DFT results

compound; system; method; remark; log10 of the net rate per site in s⁻¹ at 150 °C, for this reaction in the absence of competing ones; log10 of the net rate per site in s⁻¹ at 250 °C, for this reaction in the absence of competing ones; log10 of the net rate per site in s⁻¹ at 350 °C, for this reaction in the absence of competing ones
a-HfO2 (6.7 OH/nm²); "reaction O-[C8H11O2Si]* + HfCp(NMe2)3 → O-Hf(C5H5)(NMe2)2* + [C8H11O2Si]NMe2* (HfCp(NMe2)3 = (cyclopentadienyl)tris(dimethylamido)hafnium) at a full inhibitor layer of trimethoxy(phenyl)silane (bound by SiPh(OMe)3 + H* → SiC8H11O2* + CH4O; 2.5 per nm²), less one molecule per cell,, 1.19 nm² cell, gas at 10 Pa"; transition-state theory on r2SCAN+rVV10; "not checked against measurements; a spectator ligand has slipped on or left its metal; an unconfirmed saddle; one patch of a glass that a learned potential made; other bonds change too; the product can fall back, so it assumes a further step that takes 1 s; the reference layer relaxed to a lower form; with estimated vibrations"; -26.2; -24.6; -23.5
bare Cu(111); "reaction Ru(PhEt)(Et-chd) → Ru(PhEt)* + Et-chd* (Ru(PhEt)(Et-chd) = (1-ethyl-1,4-cyclohexadiene)(ethylbenzene)ruthenium) at a full inhibitor layer of pyridine (bound by pyridine → C5H4N* + ½ H2; 4.7 per nm²), less one molecule per cell,, 1.48 nm² cell, gas at 10 Pa"; transition-state theory on optB88-vdW//r2SCAN+rVV10; "not checked against measurements; a by-product's leaving isn't counted; a higher saddle may lie on the way; a spectator ligand has slipped on or left its metal; from a constrained structure, not a true saddle; the inhibitors move aside, over an unknown barrier; with estimated vibrations"; -26.9; -21.7; -18.1